Calculated properties

formula; space group; case; theory; remark; result
CsRbPtC₂(112̄0) surface; No. 156; film 5.5 angstroms in thickness; PBEsol; -; E_surf 0.20 J/m²
CsInBr₃; No. 2; -; PET-OMAD-S (machine-learned potential); -; "shear modulus (VRH average) 4.59 GPa; Young's modulus (Voigt–Reuss–Hill average) 11.80 GPa; isotropic Poisson ratio (VRH) 0.286; longitudinal wave speed cL in a polycrystal 1.985 km/s; transverse sound velocity vt of the polycrystalline aggregate 1.086 km/s; θD^el 104.0 K"
UAl3; Pm-3m; In substituting for Al, 1 in 24; LDA; not the ground state; ΔE_sub 0.34 eV
Ti9Sc2Al25; Cm; close pair; BEEF-vdW; -; mean density of states in a window of roughly ±0.4 eV centred on EF 0.565 states/eV per atom